Ba1 Ca1 H2 N2 [I4₁md]
functional: PBEsol+D3
ΔE_f: -1.0 eV per atom

Mg2CdBN3 [P63/mmc]
functional: LDA
ΔE_f: -0.7 eV per atom

Ga1 Ru1 Ti1 [Imma]
functional: optB88-vdW
remark: doubtful: it includes the strain energy of another functional's geometry
ΔE_f: -0.3 eV per atom

Ba1 C1 O3 [Imm2]
functional: PBEsol
ΔE_f: -2.3 eV per atom
experimental value: Ba1 C1 O3 (witherite, Pnma): formation enthalpy -1210.9 kJ/mol (298 K)

As1 Ga4 N1 P2 [Pmm2]
functional: HSE06
ΔE_f: -0.3 eV per atom

Br2 Cs1 K1 [R3̄m]
functional: PBEsol
ΔE_f: -1.9 eV per atom

Hf1 La2 O6 Sr1 [R3̄]
functional: SevenNet-l3i5 (machine-learned potential)
ΔE_f: -3.3 eV per atom

Hg4 S1 Se4 Zn1 [Imm2]
functional: r2SCAN
ΔE_f: -0.4 eV per atom